- gaseous PGMEA, name: 1-methoxy-2-propyl acetate: ωB97M-V//ωB97X-D3(BJ) (remark: the ion is at best metastable) O 2p character of the excess-electron orbital in the fragmented anion 79 %, C 2p character of the excess-electron orbital in the fragmented anion 15 %, square root of the mean-square radius of the fragmented anion's excess-electron orbital 1.9 Å